rev-vdW-DF2 run on hydroxylated α-cristobalite SiO₂(101) (single silanols, 4.9 OH/nm²), band of the Si-O stretch of OH bonded to Si (mixed with the motion of the slab's own bonds; the lower in wavenumber of 2 such; one mode per cell) at the reacting site before the step O-Hf(C5H5)(NMe2)2* → O-HfH(C5H5)(NMe2)* + MeN=CH2 (earlier: HfCp(NMe2)3 binds at O-H and loses NMe2 as HNMe2), supercell cross-section 1.6 nm² finished: mean bond distance of the stretching bonds = 1.648 Å
r2SCAN-D4/SMD//B3LYP-D4 run on Si-N bond breaking in silicon nitride (modeled by the cluster Si(OH)₃-NHSiH₃) by an aqueous etchant of HF plus H₃PO₄, associative reaction path, 1 M etchant as a preformed complex, 3 added explicit waters (remark: this method missed its lab check; ωB97M-V's Si-N barriers are far below those from measured etch rates) finished: Δ‡G at 25 °C (greatest increase from the reactants or any preceding local minimum) = 34.6 kJ/mol, log10(k_Eyring/s⁻¹) per bond at 25 °C with 1 mol/L pre-associated etchant = 6.7
r2SCAN (VASP) run on Al (Fm3̄m), Ga_Al at the (111) intrinsic stacking fault (remark: this method missed its lab check) finished: change in fault energy per 1% of sites, estimated for a dilute random solid solution = -1.5 mJ/m²
HSE06 run on In on Te's site in free-standing monolayer 2H-MoTe2 finished: stable charge state at midgap Fermi level = 0.00 e, maximum stable charge state = 1 e, most negative stable charge state = -1 e
r2SCAN on r2SCAN+rVV10 geometries run on free-standing (110) slab of tetragonal (P42/nmc) HfO₂ with 6 cation layers, Miller indices referred to a 3.6 × 3.6 × 5.2 Å cell, under +3% biaxial strain, clean surfaces, symmetry-constrained (remark: not checked against measurements) finished: energy of the equally strained parent crystal relative to the unstrained bulk monoclinic (P21/c) phase = 207.4 meV per cation
HISS run on N dangling bond (backed by two Ga and one Al) with added H near the interface of SiO2 on the polar faces of Al0.25Ga0.75N, SiO₂/Al₀.₂₅Ga₀.₇₅N interface 2, nitrogen-polar (0001̄) orientation of the Al₀.₂₅Ga₀.₇₅N, 1.1 Å into the Al₀.₂₅Ga₀.₇₅N (remark: one site in one model; a lower structure may be missing; not checked against measurements) finished: reaction energy ΔE of passivation by atom exchange with H₂ molecules, for a Fermi level in the middle of the Al₀.₂₅Ga₀.₇₅N band gap (ΔE < 0 if exothermic) = -2.63 eV
r2SCAN run on the (-311) twin boundary in β-Ga2O3 finished: smallest Ga-Ga interatomic spacing = 2.93 Å, shortest gallium-oxygen distance = 1.82 Å, smallest O-O interatomic spacing = 2.49 Å
PBEsol run on Co (P6₃/mmc), free-standing [21̄1̄0] nanowire (d = 0.98 nm), 18 atoms per unit cell finished: N_broken/N_bulk for bonds no longer than 2.92 Å in the ideal cut = 22 %, proportion of under-coordinated atoms in the unrelaxed, as-cut geometry = 67 %